DFT results

[r2SCAN+D3(BJ)] BaAsF (space group Cmcm, orthorhombic), (110)-oriented surface, film 8.5 angstroms in thickness (remark: doubtful): near-Fermi-level density of states (DOS, window half-width ≈ 0.2 eV) = 0.318 states/eV per atom
[DFT (PBEsol)] SnSiCo₆Ge₄ (space group P6/mmm, hexagonal): V/N = 13.7 Å³ per atom
[r2SCAN meta-GGA] K2SrCr2O8 (space group R-3m), neutral Sr vacancy, 52-atom cell: M_tot per cell = 2 Bohr magnetons, maximum atom-resolved spin moment = 0.149 Bohr magnetons
[r2SCAN meta-GGA] A15 V₃Au (space group Pm3̄n, cubic), Lu_Au, doped with 12.5% lutetium: near-Fermi-level density of states (DOS, window half-width ≈ 0.4 eV) = 1.286 states/eV per atom
[r2SCAN+rVV10] ilmenite NiTiO₃ (space group R3̄, rhombohedral), Pb_Ni, 1 of 8 replaced (remark: not the ground state): M_tot per cell = 14 Bohr magnetons, maximum atom-resolved spin moment = 1.679 Bohr magnetons
[r2SCAN meta-GGA] Mn₆Co₅Ge (space group Cmmm, orthorhombic), (010)-oriented surface, film 12.1 angstroms in thickness: WF = 4.33 eV
[r2SCAN meta-GGA] Hg₂SnGeAs₃P (space group P1, triclinic): E_mix (ref. Hg₂SnGeAs₄ and Hg₂SnGeP₄, both I4̄) = 2.060 meV/atom
[HSE06 hybrid DFT] CaNi₂In₂ (space group C2/m, monoclinic), (010)-oriented surface, film 8.0 angstroms in thickness: computed VBM–CBM gap = 0.00 eV
[AM05] OsCd₂C₆N₆ (space group P3̄1m, trigonal), S_N, 1 of 18 replaced: M_tot per cell = 1 Bohr magnetons, maximum atom-resolved spin moment = 0.268 Bohr magnetons
[r2SCAN meta-GGA] AuAg₄In (space group P3m1, trigonal), (112̄0)-oriented surface, film 5.9 angstroms in thickness (remark: doubtful): near-Fermi-level density of states (DOS, window half-width ≈ 0.2 eV) = 0.299 states/eV per atom
[PBEsol+DMFT] BaCoO₃ (space group Cmcm, orthorhombic): largest paramagnetic-state d-shell local moment at long times = 1.092 Bohr magnetons, max. instantaneous d moment = 1.671 Bohr magnetons, quasiparticle mass enhancement 1/Z = 4.084
[TASK] scheelite-type YVO₄, Ge_V, doped with 25% germanium: M_tot per cell = 1 Bohr magnetons, maximum atom-resolved spin moment = 0.142 Bohr magnetons
[DFT (PBEsol)] half-Heusler TaCoSn (space group F4̄3m, cubic), Mo_Ta, 1 of 8 replaced (remark: doubtful): M_tot per cell = 0.103 Bohr magnetons, maximum atom-resolved spin moment = 0.010 Bohr magnetons
[r2SCAN+SOC] RbLi2F3 (space group Immm), (100) surface, 5.8 Å film: ionization potential = 7.09 eV
[PBEsol+SOC] Pr2O2Te (space group I4/mmm), (100) surface, 5.9 Å film: E_surf = 1.13 J/m2
[MACE-MPA-0 (machine-learned potential)] CoNi₄Cu₅ (space group C2/m, monoclinic) (remark: without LO-TO splitting): highest-frequency Γ mode without LO–TO splitting = 250 cm^-1
[rMS-RPBEl] Mg₂SeI₂ (space group R3̄m, rhombohedral), 2D sheet, 1 monolayer: hole effective mass (harmonic mean over directions) = 0.490 m_0
[r2SCAN meta-GGA] MnNi₆Zn (space group P4/mmm, tetragonal), neutral V_Ni (site 1 of 2), 32 atoms per supercell: near-Fermi-level density of states (DOS, window half-width ≈ 0.4 eV) = 0.744 states/eV per atom, spin polarization near the Fermi level = -45.21 %, M_tot per cell = 26.54 Bohr magnetons, maximum atom-resolved spin moment = 3.659 Bohr magnetons
[DFT (PBEsol)] Ca2RuIrSn4 (space group Amm2), Ag substituting for Ir, 1 in 4: near-Fermi-level density of states (DOS, window half-width ≈ 0.4 eV) = 0.455 states/eV per atom
[HSE06 hybrid DFT] CsAc₂F₇ (space group Cmmm, orthorhombic), (100)-oriented surface, film 7.8 angstroms in thickness: ionization potential = 8.71 eV
[DFT-LDA] PtNiS₄ (space group P1̄, triclinic): near-Fermi-level density of states (DOS, window half-width ≈ 0.4 eV) = 0.350 states/eV per atom
[MACE-MPA-0 (machine-learned potential)] Ba₃YHf₂O₉ (space group P3̄m1, trigonal): Hill shear modulus = 56.55 GPa, aggregate Young's modulus Y (VRH) = 146.6 GPa, elastic constant C11 = 195.1 GPa, elastic constant C12 = 80.52 GPa, elastic constant C13 = 84.21 GPa, elastic constant C33 = 193.1 GPa
[DFT-LDA] Ta4Ir5 (space group I4/mmm): near-Fermi-level density of states (DOS, window half-width ≈ 0.4 eV) = 0.658 states/eV per atom
[r2SCAN+D3(BJ)] Mo₃ReS₄Se₄ (space group Pmm2, orthorhombic), neutral Hᵢ, 24 atoms per supercell: near-Fermi-level density of states (DOS, window half-width ≈ 0.4 eV) = 0.407 states/eV per atom
[HSE06 hybrid DFT] ZrMn₂B₂ (space group I4/mmm, tetragonal), (100)-oriented surface, film 10.1 angstroms in thickness: WF = 4.06 eV
[HSE06 hybrid DFT] RuCoCuAl (space group F4̄3m, cubic), (110)-oriented surface, film 4.1 angstroms in thickness: magnetic moment per atom = 0.76 Bohr magnetons per atom
[PBEsol+SOC] Mg₁₄CuBi (space group P6̄m2, hexagonal), Mn_Mg (next to 12 Mg), 1 of 28 replaced: near-Fermi-level density of states (DOS, window half-width ≈ 0.4 eV) = 0.451 states/eV per atom, M_tot per cell = 3.215 Bohr magnetons, maximum atom-resolved spin moment = 3.590 Bohr magnetons, maximum absolute m_orb over all atomic sites = 0.011 Bohr magnetons
[rMS-RPBEl] Cd6HgTe7 (space group R3m), neutral Cd-on-Te antisite (site 2 of 7), 42-atom cell: M_tot per cell = 0.000 Bohr magnetons, maximum atom-resolved spin moment = 0.000 Bohr magnetons
[r2SCAN meta-GGA] V₆WGe (space group Amm2, orthorhombic), neutral Ge_V (site 1 of 4), 32 atoms per supercell: mean radial displacement of the defect's first coordination shell (positive outward) = 0.024 Å, largest displacement of a host atom = 0.176 Å
[r2SCAN meta-GGA] padmaite (PdBiSe), Sn_Pd, 1 of 8 replaced: substitution energy E_sub = 1.07 eV
[TASK] PtGaAl₄ (space group I4₁/amd, tetragonal), (110)-oriented surface, film 6.3 angstroms in thickness: near-Fermi-level density of states (DOS, window half-width ≈ 0.2 eV) = 0.349 states/eV per atom
[MACE-MPA-0 (machine-learned potential)] Nb₈Mo₆FeNi (space group Fmmm, orthorhombic): V/N = 16.4 Å³ per atom